First-principles data

A (100) slab of anapaite (Ca2Fe(PO4)2·4H2O) (terminated by O over H) was studied in r²SCAN+U, where its energy separation of unfilled surface states below the conduction-band bottom equals 0.12 eV and its scalar surface stress ½ Tr f (positive if tensile) equals 0.9 N/m.
Within r2SCAN, a (102) slab of Gd2S3-type Y2O3 in No. 62 (terminated by Y over O, O, Y and 2 O) is found to have an energy separation of unfilled surface states below the conduction-band bottom of 0.16 eV and a scalar surface stress ½ Tr f (positive if tensile) of -0.6 N/m.
Within r2SCAN, the (010) surface of Ca7NbSi2N9 in P21/m (ending in half a plane of Ca over Ca, half a plane of Ca and 2 N) (remark: The ionisation energy lies outside the usual range, so it may be wrong) is found to have an energy separation of unfilled surface states below the conduction-band bottom of 2.07 eV and a scalar surface stress ½ Tr f (positive if tensile) of -0.2 N/m.
Within r2SCAN, the (01-12) surface of BiGaF6 in R-3 (ending in F over 2 F) is found to have an energy separation of unfilled surface states below the conduction-band bottom of 0.21 eV and a scalar surface stress ½ Tr f (positive if tensile) of 1.1 N/m.
Within r2SCAN, the (11-20) surface of CoAuS2 in R-3m (ending in CoAuS2 over CoAuS2) is found to have an energy separation of unfilled surface states below the conduction-band bottom of 0.22 eV and a scalar surface stress ½ Tr f (positive if tensile) of 0.5 N/m.
Within r²SCAN+U, a (101) slab of Ba2InMoO6 in No. 139 (terminated by half a plane of In over BaO3) is found to have an energy separation of unfilled surface states below the conduction-band bottom of 0.11 eV and a scalar surface stress ½ Tr f (positive if tensile) of 1.0 N/m.
A (2-21) slab of Ca4ZrN4 in No. 2 (terminated by Ca4ZrN4 over Ca4ZrN4) was studied in r2SCAN, where its energy separation of unfilled surface states below the conduction-band bottom equals 0.84 eV and its scalar surface stress ½ Tr f (positive if tensile) equals 0.1 N/m.
The (001) surface of Ba2LaTaO6 in C2/m (ending in half a plane of La over O) was studied in r2SCAN, where its energy separation of unfilled surface states below the conduction-band bottom equals 1.72 eV and its scalar surface stress ½ Tr f (positive if tensile) equals 0.7 N/m.
A (010) slab of CuSiF6·4H2O in No. 14 (terminated by H over H and O) was studied in r²SCAN+rVV10, where its energy separation of unfilled surface states below the conduction-band bottom equals 0.40 eV and its scalar surface stress ½ Tr f (positive if tensile) equals 0.7 N/m.
The (001) surface of CaCu2O3 in Pmmn (ending in Ca over O) was studied in r2SCAN (remark: The ionisation energy lies outside the usual range, so it may be wrong), where its energy separation of unfilled surface states below the conduction-band bottom equals 0.47 eV and its scalar surface stress ½ Tr f (positive if tensile) equals -0.2 N/m.
A (110) slab of Ca4AsNSe in No. 107 (terminated by half a plane of Ca over Ca2AsNSe) was studied in r2SCAN, where its energy separation of unfilled surface states below the conduction-band bottom equals 0.14 eV and its scalar surface stress ½ Tr f (positive if tensile) equals 0.5 N/m.
Within r²SCAN+U, a (110) slab of MgNiO2 in No. 123 (terminated by MgNiO2 over MgNiO2) is found to have an energy separation of unfilled surface states below the conduction-band bottom of 0.35 eV and a scalar surface stress ½ Tr f (positive if tensile) of 3.5 N/m.
A (0001) slab of BZT (Ba3ZnTa2O9) (terminated by half a plane of Zn over Ba) was studied in r2SCAN, where its energy separation of unfilled surface states below the conduction-band bottom equals 0.61 eV and its scalar surface stress ½ Tr f (positive if tensile) equals -1.3 N/m.
A (010) slab of SrAl2S4 in No. 66 (terminated by half a plane of Sr over S) was studied in r2SCAN, where its energy separation of unfilled surface states below the conduction-band bottom equals 0.45 eV and its scalar surface stress ½ Tr f (positive if tensile) equals -0.2 N/m.
Within r²SCAN+rVV10, the (010) surface of Cs4MnAs2S8 in P-1 (ending in Cs over S) is found to have an energy separation of unfilled surface states below the conduction-band bottom of 1.35 eV and a scalar surface stress ½ Tr f (positive if tensile) of 0.1 N/m.
A (010) slab of LaIrO3 in No. 62 (terminated by half a plane of Ir over O) was studied in r2SCAN, where its energy separation of unfilled surface states below the conduction-band bottom equals 1.01 eV and its scalar surface stress ½ Tr f (positive if tensile) equals 0.6 N/m.
The (100) surface of Cu2In2O5 in Pna21 (ending in half a plane of O over Cu, In, half a plane of O, O, 2 O, In, Cu, Cu, In, 2 O, O, 2 O, In, Cu, Cu, In, 2 O and O) was studied in r2SCAN, where its energy separation of unfilled surface states below the conduction-band bottom equals 0.24 eV and its scalar surface stress ½ Tr f (positive if tensile) equals 0.3 N/m.
A (131) slab of Mg6SeS5 in No. 12 (terminated by Mg6SeS5 over Mg6SeS5) was studied in r2SCAN, where its energy separation of unfilled surface states below the conduction-band bottom equals 0.14 eV and its scalar surface stress ½ Tr f (positive if tensile) equals 1.7 N/m.
Within r²SCAN+U, a (10-1) slab of La2NiMnO6 in No. 14 (terminated by O over O and O) is found to have an energy separation of unfilled surface states below the conduction-band bottom of 0.48 eV and a scalar surface stress ½ Tr f (positive if tensile) of 1.1 N/m.
Within r²SCAN+rVV10, a (110) slab of Rb2PtAs2 in No. 63 (terminated by Rb over As and Rb) (remark: The ionisation energy lies outside the usual range, so it may be wrong) is found to have an energy separation of unfilled surface states below the conduction-band bottom of 0.13 eV and a scalar surface stress ½ Tr f (positive if tensile) of 0.2 N/m.
A (112) slab of RhVO4 in No. 63 (terminated by 2 O over O) was studied in r2SCAN, where its energy separation of unfilled surface states below the conduction-band bottom equals 0.32 eV and its scalar surface stress ½ Tr f (positive if tensile) equals 2.6 N/m.
A (10-1) slab of Cs3AlP2 in No. 14 (terminated by Cs over Cs and 2 Cs) was studied in r²SCAN+rVV10, where its energy separation of unfilled surface states below the conduction-band bottom equals 0.44 eV and its scalar surface stress ½ Tr f (positive if tensile) equals 0.3 N/m.
A (110) slab of Na3AlP2 in No. 72 (terminated by half a plane of Na over Na) was studied in r2SCAN, where its energy separation of unfilled surface states below the conduction-band bottom equals 0.62 eV and its scalar surface stress ½ Tr f (positive if tensile) equals 0.2 N/m.
Within r²SCAN+U, a (011) slab of BaNd2NiO5 in No. 71 (terminated by half a plane of Ba over O) (remark: 4f levels left out) is found to have an energy separation of unfilled surface states below the conduction-band bottom of 0.27 eV and a scalar surface stress ½ Tr f (positive if tensile) of 0.7 N/m.